Computed values

| crystal | space group | theory | mass density [g/cm^3] | E$_{hull}$ (compound itself excluded from the hull) [meV per atom] | cohesive energy per atom [eV per atom] |
|---|---|---|---|---|---|
| cesium tetrabromopalladate | I4/mmm, #139 | r2SCAN+rVV10 | 4.03 | 25 | 3.07 |